orthorhombic BiGaO4 (Cmmm), substitutional chlorine impurity at the oxygen site (next to 1 Bi and 2 Ga), 1 out of 16 by HSE06 hybrid DFT → calculated widest gap near the Fermi level 1.820 eV, calculated gap between filled and empty levels 0.000 eV
trigonal Co9Ta2W (P-3m1), (0001) face, 18.6 Å thick layer by HSE06 hybrid DFT → calculated band gap 0.00 eV
cubic PdTi3 (Pm-3n), substitutional copper impurity at the palladium site, 1 out of 8 by PET-OMAD-S (machine-learned potential) → substitution energy 1.34 eV
Pd4Ag (Immm), (001) surface, 13.8 Å film by N12 → work function 4.70 eV